Calculated properties

When a slab model of the orthorhombic Pca21 Hf₀.₅Zr₀.₅O₂ (101) surface (free-standing, 8 cation layers) (polar axis c, Hf and Zr in alternate planes, with 1 × (O replaced by N on the positive face and H⁺ added on the negative face) per 37 Å² cell) is calculated with HSE06 on r2SCAN+rVV10 geometries (remark: this method missed its lab check; sensitive to the arrangement of H; the k-mesh can miss a band edge), the ionisation energy (from the bulk band edge, polarization's positive face) is 7.14 eV and the ionisation energy (from the bulk band edge, polarization's negative face) is 6.68 eV.

We ran HSE06 on r2SCAN+rVV10 geometries on a slab model of the orthorhombic Pca21 ZrO₂ (100) surface (free-standing, 5 cation layers) (polar axis ∥ c, adsorbate-free) (remark: not checked against measurements; it may have no barrier to the lower form; only metastable; the k-mesh can miss a band edge) and found that its ionisation energy (mean of both faces) is 8.30 eV, its electron affinity (mean of both faces) is 3.21 eV and its calculated band gap (counting any surface states) is 5.10 eV.

When a free-standing (001) film of 4 cation layers cut from antipolar orthorhombic (Pbca) HfO2 (indexed on a 10.0 × 5.2 × 5.0 Å cell, bare) is calculated with r2SCAN+rVV10 (remark: the same calculation in HSE06 missed its lab check; the k-mesh can miss a band edge), the ionisation energy (from the bulk band edge, mean of both faces) is 6.76 eV.